Ag₂Be₂SnS₅ [Pc]
functional: r2SCAN+rVV10
theoretical density: 4.39 g/cm^3
energy relative to competing phases: 49 meV per atom
cohesive energy: 3.94 eV atom⁻¹